DFT results

spinel MgSc2S4, self-trapped hole polaron; r2SCAN (remark: no self-trapped carrier was found); polaron binding energy 0.00 eV
Mg4Ir7As6 (Im-3m), (110) surface, ending in Mg2IrAs2 over 2 Ir; r2SCAN; E_vac − E_F 3.68 eV
K2HfH6 (P-62m), K vacancy, in equilibrium with the phases into which the crystal would decompose; r²SCAN with HSE06 band edges (remark: further charges may be stable); ΔH_f (E_F = E_VBM + E_g/2) 1.96 eV
BiS2 (C2/m), P dopant on a S site (P_S), 4i site at (0.42, 0, 0.47), under the growth conditions most favorable for the defect; r²SCAN+rVV10 with HSE06 band edges (remark: further charges may be stable); formation energy E_f of the defect with charge +3 for a Fermi level at the top of the valence band 0.52 eV; formation energy E_f of the defect with charge +2 for a Fermi level at the top of the valence band 1.15 eV; formation energy E_f of the defect with charge +1 for a Fermi level at the top of the valence band 1.56 eV; formation energy E_f of the defect with charge -1 for a Fermi level at the top of the valence band 2.66 eV
NaGe3P3 (Pmc21), (011) surface, ending in Na over P, from the bulk band edges; r2SCAN; ionization potential 4.62 eV
NaZnPO4 (P2_1/c), Li dopant on a Zn site (Li_Zn), at the defect's most favorable μ limit; r²SCAN with HSE06 band edges (remark: further charges may be stable); formation energy E_f of the defect with charge 0 for a Fermi level at the top of the valence band 1.29 eV; formation energy E_f of the defect with charge -1 for a Fermi level at the top of the valence band 3.26 eV
orthorhombic Ni4Nb2O9 (Pbcn), (001) surface plane, terminated by half a plane of Ni, with O beneath; r²SCAN+U; theoretical band gap at the surface 2.12 eV
CsV(SO4)2 (P-3), (0001) surface plane, terminated by half a plane of Cs, with O beneath, from the bulk band edges; HSE06; ionization potential 5.12 eV
Ta14AuS2 (R-3), neutral S vacancy, S-rich; r2SCAN; formation enthalpy 3.30 eV
TaRhP (Pnma), (001) surface plane, Ta-terminated, with P beneath; r2SCAN; mean in-plane tensile surface stress 3.2 N/m
YCu2 (Imma), (101) surface, ending in 2 Cu over Y; r2SCAN; mean in-plane tensile surface stress -0.1 N/m
Al2TeSe2 (I4_1md), F dopant on a Se site (F_Se); HSE06; charge-state transition level (-/+) referenced to the VBM 1.86 eV; charge-state transition level (-/+) under the CBM 1.43 eV
CaCrF6 (R-3), (0001) surface plane, terminated by half a plane of Ca, with 3 F beneath, from the bulk band edges; r²SCAN+U; CBM depth below vacuum 7.62 eV
MgZn2-type NdRe2, (0001) surface plane, Nd-terminated, with 3 Re beneath; r2SCAN; E_vac − E_F 2.00 eV
rutile ZnF2, Al dopant on a Zn site (Al_Zn); r²SCAN with HSE06 band edges; charge-state transition level (0/+) referenced to the VBM 6.04 eV; charge-state transition level (0/+) under the CBM 0.11 eV
K2PdAs2 (Cmcm), (010) surface plane, K-terminated, with 2 As beneath; r²SCAN+rVV10; theoretical band gap at the surface 0.84 eV